reaction Si2Cl6* → 2 SiCl3* on Ni-terminated δ-Ni2Si(100) (axes b < a < c) precovered with 3.8 Cl per nm², 1.05 nm² cell
functional: harmonic transition-state theory on RPBE//rev-vdW-DF2
remark: the barrier may be too high, as the path starts above the reactants' lowest state; the surface itself rearranges; the layer rearranges into a higher form than its reference, and a lower one may exist; any barrier to entering the layer is left out; only an estimate, as no saddle converged; may be too fast, as any rise to the separated fragments isn't counted
base-10 logarithm of the reaction probability per incident gas molecule at 300 °C, if not blocked by the layer: -21.1

amorphous 2:3:1 indium-gallium-zinc oxide, O atom (bonded to 1 In and 2 Ga; 2.33 Å from the defect) at an O vacancy with one H 2.9 Å away (charge -1; as H on metal; the missing O was bonded to 1 In and 2 Ga; the metals nearest to the vacant site are Ga at 1.4 Å, Ga at 1.6 Å, In at 2.2 Å, Ga at 2.8 Å and Ga at 3.5 Å)
functional: LAK on r²SCAN geometries
remark: such values missed their lab check; a learned potential made the glass; metals trap two of the electrons, and in HSE06 such forms are almost never as stable as charge +1
oxygen-17 quadrupolar coupling C_Q: 5.52 MHz

Cu2Al3 (space group P-3m1, #164), isolated [10-10] nanowire with a diameter of 0.48 nm, made, 9 atoms per repeat, as Al5Cu4, 300 K, current along the wire
functional: RPBE on rescaled r²SCAN geometries
remark: not checked against measurements; partly reconstructed from the ideal cut
ballistic electrical conductance for a chemical potential shift of -0.2 eV: 2.97 G₀
ballistic electrical conductance for a chemical potential shift of -0.1 eV: 2.06 G₀
ballistic electrical conductance for a chemical potential shift of +0.1 eV: 2.01 G₀
ballistic electrical conductance for a chemical potential shift of +0.2 eV: 2.45 G₀

Re_2 on α-cristobalite SiO2(101) with 4.9 F/nm², lowest heaped or upright form
functional: r²SCAN+rVV10
remark: may include a change of the surface itself
min. d(Re–Re), intracluster: 2.11 Å
d_min to surface O: 2.18 Å
Σq_Bader over the cluster atoms: 0.32 e
net spin magnetization of the cluster by Hirshfeld partitioning: 2.0 Bohr magnetons
E_adh, frozen free-cluster reference (positive = bound): 0.59 eV

titanium monosilicide (TiSi) (space group Pnma, #62), vacancy-mediated nickel diffusion, on Si's site, paired with a vacancy of Si, axes b < c < a, rich limits set by the pure elements or spontaneous vacancies, ignoring other compounds
functional: RPBE on r²SCAN geometries
remark: the same calculation in r2SCAN missed its lab check; an upper bound; diffusion in real samples may be far faster
Q with thermal equilibrium vacancies (Ti-rich limit): 3.63 eV
Q with thermal equilibrium vacancies (Si-rich limit): 5.11 eV

clean Mo(110), Si atom (bonded to 3 O and C) of intact adsorbed SiPh(OMe)3, coverage 0.65 per nm²
functional: r²SCAN+rVV10
shortest Si-O bond distance: 1.64 Å
largest bond length d(Si–O): 1.67 Å
Si–C bond length: 1.80 Å
height z (z = 0 at the top heavy atom of the adsorbate-free surface): 2.9 Å

amorphous In-Ga-Zn oxide (In:Ga:Zn = 3:1:2), In atom (bonded to 6 O; 3.51 Å from the defect) at an O vacancy holding one H (charge -1; as H on metal; the missing O was bonded to 1 In and 3 Zn; nearest metals Zn at 1.7 Å, Zn at 1.9 Å, In at 2.0 Å, Zn at 2.1 Å and Zn at 3.3 Å)
functional: LAK on r²SCAN geometries
remark: such values missed their lab check, which had only other elements; a learned potential made the glass; it may ionize in a larger cell; metals trap two of the electrons, and in HSE06 such forms are almost never as stable as charge +1
¹¹⁵In quadrupolar coupling constant C_Q: -339 MHz

bixbyite yttrium oxide, zinc replacing yttrium (Zn_Y), charge +2, spin 3/2, on the Y site with 6 O at a mean 2.28 Å, about C3 symmetry, nucleus: O with 3 Y at 2.30 to 2.39 Å, with the most spin, mean of 3 alike
functional: HSE06
remark: a lower, rearranged state exists; the ground state is unsure
p contribution to the site's PAW-sphere spin magnetisation: 0.663 electrons

ditungsten carbide (W2C) (space group P-31m, #162), vacancy-mediated lanthanum diffusion, on W's site, paired with a vacancy of W, rich limits set by the pure elements or spontaneous vacancies, ignoring other compounds
functional: r2SCAN
remark: this method missed its lab check; diffusion in real samples may be far faster
Q with thermal equilibrium vacancies (W-rich limit): 3.39 eV
Q with thermal equilibrium vacancies (C-rich limit): 3.35 eV

amorphous ternary oxide containing indium and zinc in a mole ratio of 1 to 5, O atom (neighbours Zn at 1.94 Å (which has 3 O), Zn at 1.98 Å (4 O), Zn at 2.05 Å (4 O), Zn at 2.25 Å (3 O); 2.91 Å from the defect) at an O vacancy (charge 0; the missing O was bonded to 1 In and 3 Zn; nearest metals Zn at 1.5 Å, Zn at 2.0 Å, Zn at 2.4 Å, In at 2.5 Å and Zn at 3.1 Å)
functional: LAK ΔSCF on r²SCAN geometries
remark: not checked against measurements; a learned potential made the glass
ΔEB(O 1s) with respect to the pristine-film O average: -0.39 eV

hafnium (Hf) (space group P6_3/mmc, #194), substitutional lithium (Li_Hf)
functional: RPBE on r²SCAN geometries
remark: not checked against measurements
E_sol(Li) vs. bulk Li: 0.74 eV

beta-Si3N4 (space group P63/m), As on Si's site, charge -3, As relaxed off the site, like an interstitial beside a vacancy, no free-carrier scattering, 1e20 defects/cm³, averaged over directions
functional: HSE06 (partly with r²SCAN force constants) + T-matrix and Boltzmann transport
remark: the same calculation in r2SCAN missed its lab check on dopants that give free carriers; this method makes the pure crystal's conductivity far too high
lattice thermal conductivity at 300 K with defect scattering from the mass difference only: 120 W/mK

titanium nitride (TiN) (space group Fm-3m, #225), densely packed B-step with triangular microfacets on the Ti termination of the (111) surface, unreconstructed, one layer high, from the vicinal (221) surface with terraces 8.6 Å wide, lowest-energy edge termination in PBEsol at midway chemical potentials, whose least coordinated atom is Ti with 3 neighbours, with 0.67 more N atoms per period than the crystal and its terraces would have
functional: LDA on rescaled PBEsol geometries
remark: the same calculation in r2SCAN+rVV10 missed its lab check; the unreconstructed terrace may be unstable against steps
step energy per repeat unit at the midpoint of the pure-element chemical potential limits: -567 meV
ledge energy per unit length at the centre of the chemical potential window set by the pure elements: -191.8 meV/Å
step energy per repeat unit under Ti-rich conditions (Δμ_Ti = 0 relative to elemental Ti): 885 meV
step energy per repeat unit under N-rich conditions (Δμ_N = 0 relative to elemental N): -2019 meV

amorphous ternary oxide containing indium and gallium in a mole ratio of 2 to 1, In atom (with a share of the trapped electrons; neighbours O at 2.16, 2.19, 2.26, 2.29 and 2.35 Å; nearest metal In at 2.75 Å; 2.08 Å from the defect) at an O vacancy (charge 0; the missing O was bonded to 4 In; nearest metals In at 1.8 Å, In at 2.1 Å, In at 2.3 Å, In at 2.7 Å and Ga at 3.7 Å)
functional: r2SCAN
remark: such values missed their lab check, which had only other elements; a learned potential made the glass
¹¹⁵In quadrupolar coupling constant C_Q: -233 MHz
EFG asymmetry parameter η: 0.36

amorphous Si:H at 10 at.% H concentration (cell composition H12Si108), reaction Si-Si + H2S → Si-SH + H-Si of one molecule with one Si-Si bond, at one 2.36 Å bond picked as typical, with the attacked Si bonded to 4 Si, and the leaving Si to 4 Si at angles of 88°, 102° and 111° to the bond
functional: rev-vdW-DF2 on r²SCAN+rVV10 geometries
remark: barely checked against measurements; a learned potential made the glass; other bonds change too; probably about 0.2 eV too low, to judge by coupled cluster on molecules; includes the molecule's move from another atom, where it may react more easily
reaction barrier measured from the molecule's most stable state beside the bond: 0.37 eV

α-tin monoxide, yttrium-yttrium pair (Y_Sn–Y_Sn), charge 0
functional: r2SCAN
Sn Bader charge (one atom, 3.8 Å from the defect center): 0.96 e
avg. Bader charge (3 O sites, 4.2 Å from defect center): -1.36 e
O Bader charge (one atom, 4.3 Å from the defect center): -1.31 e
Sn Bader charge (one atom, 4.5 Å from the defect center): 0.88 e
Sn Bader charge (one atom, 4.7 Å from the defect center): 1.29 e
O Bader charge (one atom, 4.9 Å from the defect center): -1.36 e